We ran r²SCAN on an In atom (with a share of the trapped electrons; neighbours O at 2.13, 2.17, 2.21 and 2.27 Å; nearest metal In at 2.76 Å; 2.05 Å from the defect) at an O vacancy (charge 0; the missing O was bonded to 4 In; nearest metals In at 2.0 Å, In at 2.1 Å, In at 2.5 Å, In at 2.5 Å and Ga at 3.5 Å) in a-InGaZnO4 (low density, 5.53 g/cc) (remark: such values missed their lab check, which had only other elements; a learned potential made the glass) and found that its C_Q(¹¹⁵In) is 240 MHz and its asymmetry parameter η of the electric field gradient tensor is 0.84.
We ran rev-vdW-DF2//r²SCAN+rVV10 on the reaction O-H* + HfCp(NMe2)3 → O-Hf(C5H5)(NMe2)2* + HNMe2 (HfCp(NMe2)3 = (cyclopentadienyl)tris(dimethylamido)hafnium) at a full inhibitor layer of benzenethiol (bound by PhSH + OH* → C6H5S* + H2O; 4.2 per nm²), less one molecule per cell, on amorphous HfO2 surface bearing 6.7 OH groups per nm² (in-plane cell area 1.19 nm²) (remark: not checked against measurements; a surface atom is drawn up, over an unknown barrier; from a constrained structure, not a true saddle; one patch of a glass that a learned potential made; the true top may be higher) and found that its apparent activation energy relative to the separated reactants is 0.27 eV, its reaction barrier from the adsorbed state is 1.04 eV and its inhibitor-induced shift in transition-state energy (inhibited minus uninhibited surface, each at its best site) is 1.67 eV.
We ran HISS on the As_Si–C_Si pair in silicon (overall spin moment 1 μB when the defect charge is 0, 0 μB when it is -1) (remark: the pair isn't bound at some charges) and found that its configuration coordinate displacement ΔQ for the 0/-1 transition is 1.09 amu^½ Å and its maximum ionic displacement between the 0 and -1 charge states is 0.13 Å.
When the etch step (*O)3SiF + HF(g) + H2O(g) → (*O)2SiF2 + *OH + H2O(g) (HF breaking the Si-O back bond, with H2O as the proton's relay) on α-cristobalite SiO2(101) with a surface F concentration of 4.9 × 10¹⁴ atoms/cm² (A_cell = 1.63 nm²) is calculated with r²SCAN+rVV10, the change in supercell dipole along the outward surface normal, from the pre-reaction surface to the post-reaction surface free of gaseous products is 0.17 e Å.
When a single Ru adatom on Mo(110) with Pt in a quarter of its top layer is calculated with r²SCAN+rVV10 (remark: the added element's arrangement is assumed), the exchange-reaction energy with a surface atom is -0.386 eV.
We ran r²SCAN+rVV10//rev-vdW-DF2 on NH2 adsorbed on Ru(0001) (slab cell with a surface area of 1.02 nm²) (remark: lies above a mixture of thinner and denser layers in rev-vdW-DF2) and found that its mean formation energy per adsorbate at 5.9 per nm², against NH3(g) and H2(g) is -0.71 eV.
When the reaction CH3N(CH2)CH2C(CH2)O* + O* → CH2N(CH2)CH2C(CH2)O* + OH* on the Cu(111) surface is calculated with harmonic transition-state theory on optB88-vdW//rev-vdW-DF2 (remark: the same calculation in rev-vdW-DF2 missed its lab check on barriers), the base-10 logarithm of the per-site forward rate constant in s⁻¹ at 200 °C and unit coverages is 8.5, the base-10 logarithm of the per-site forward rate constant in s⁻¹ at 300 °C and unit coverages is 9.4, the base-10 logarithm of the per-site forward rate constant in s⁻¹ at 400 °C and unit coverages is 10.1 and the base-10 logarithm of the per-site reverse rate constant in s⁻¹ at 300 °C and unit coverages is 8.8.
When gaseous MoSF2 (name: difluorosulfidomolybdenum) is calculated with ωB97M-V//ωB97X-D3(BJ), the Mo 4d weight in the hole orbital created by vertical ionization is 79 %, the F 2p weight in the hole orbital created by vertical ionization is 18 % and the rms radius of the orbital vacated by ionization without geometry relaxation is 1.2 Å.
When P_Al in α-aluminium oxide (charge 0, atom: O with 3 Al at 1.78 to 1.92 Å, 2.4 Å from the defect) is calculated with PBEsol ΔSCF on r²SCAN geometries (remark: such values missed their lab check), the O 1s core-level shift (CLS) referenced to the ideal bulk crystal is -1.02 eV.
We ran LAK on r²SCAN geometries on an O atom (bonded to 2 In, 1 Ga and 1 Zn at 1.85 to 2.27 Å) in amorphous oxide with a metal composition of In:Ga:Zn = 2:1:1 (defect-free, melt-quenched sample 7) (remark: such values missed their lab check; a learned potential made the glass) and found that its nuclear quadrupole coupling constant C_Q of ¹⁷O is 1.13 MHz.
When a single Cu adatom supported on a MoS2 monolayer sheet (unreacted with the surface) is calculated with HSE06+D3(BJ)//r²SCAN+rVV10 (remark: the same calculation in r2SCAN+rVV10 missed its lab check), the adsorption energy relative to the isolated gas-phase atom (positive = exothermic) is 1.46 eV.
We ran harmonic transition-state theory on r²SCAN+rVV10//rev-vdW-DF2 on the reaction cyclo[CCH2CH2CHCHCH2CHCH]* → cyclo[CCCH2CH2CHCHCH2CH]* + H* on Rh(211) (remark: the same calculation in rev-vdW-DF2 missed its lab check on barriers; the slab's lower magnetic state isn't used) and found that its log10 of the forward rate constant in s⁻¹ at 200 °C is 9.2, its log10 of the forward rate constant in s⁻¹ at 300 °C is 10.0, its log10 of the forward rate constant in s⁻¹ at 400 °C is 10.5 and its base-10 logarithm of the per-site reverse rate constant in s⁻¹ at 300 °C and unit coverages is 5.9.
When the H-transfer step from adsorbed CHCHC(CHC)CHC to the Co(0001) surface, CHCHC(CHC)CHC* → CCHC(CHC)CHC* + H* is calculated with harmonic transition-state theory on optB88-vdW//rev-vdW-DF2 (remark: the same calculation in rev-vdW-DF2 missed its lab check on barriers), the log10 of the forward rate constant in s⁻¹ at 200 °C is 8.2, the log10 of the forward rate constant in s⁻¹ at 300 °C is 9.1, the log10 of the forward rate constant in s⁻¹ at 400 °C is 9.7 and the base-10 logarithm of the per-site reverse rate constant in s⁻¹ at 300 °C and unit coverages is 8.8.